Computed values

[transition-state theory on r2SCAN+rVV10] amorphous SiO2 with 4.1 OH per nm², reaction O-H* + SiH2I2 → O-SiH2I* + HI (first ligand exchange), 1.45 nm² cell (remark: this method missed its lab check on barriers; one patch of a glass that a learned potential made): base-10 logarithm of the rate constant (s⁻¹) at 300 °C, with the adsorbed state as the initial state = 4.2, base-10 logarithm of the rate constant (s⁻¹) at 400 °C, with the adsorbed state as the initial state = 5.2
[transition-state theory on r2SCAN+rVV10] otherwise H-terminated Si0.5Ge0.5(001)-(2×1), reaction SiH2Cl2(g) → SiH2Cl* + Cl* (dissociative adsorption) at the two atoms of one dimer (bare Si and bare Si), 2.46 nm² cell (remark: this method missed its lab check on barriers; one random arrangement of the alloy): base-10 logarithm of the rate constant (s⁻¹) at 800 °C, with the adsorbed state as the initial state = 11.2, base-10 logarithm of the rate constant (s⁻¹) at 1000 °C, with the adsorbed state as the initial state = 11.3
[transition-state theory on r2SCAN+rVV10] otherwise H-terminated Si(001)-(2×1), reaction SiH3Cl(g) → SiH2Cl* + H* (dissociative adsorption) at the two atoms of one dimer (bare Si and bare Si), 2.36 nm² cell (remark: this method missed its lab check on barriers): base-10 logarithm of the rate constant (s⁻¹) at 800 °C, with the adsorbed state as the initial state = 11.9, base-10 logarithm of the rate constant (s⁻¹) at 1000 °C, with the adsorbed state as the initial state = 12.0